* uncovered (0001) face of ruthenium, N atom (bonded to N and O, and to Ru of the surface) of intact adsorbed N2O, surface coverage 0.99 nm⁻²: r2SCAN ΔSCF on r2SCAN+rVV10 geometries (remark: not checked against measurements; at best metastable, as a reacted form is lower) core-level N 1s binding-energy shift (relative to N bonded to N and O in gaseous N2O, after adding the adsorbate-free surface's work function) -8.48 eV, initial-state part of the N 1s shift (relative to N bonded to N and O in gaseous N2O, after adding the adsorbate-free surface's work function) -2.91 eV, final-state (screening) part of the N 1s shift (relative to N bonded to N and O in gaseous N2O, after adding the adsorbate-free surface's work function) -5.57 eV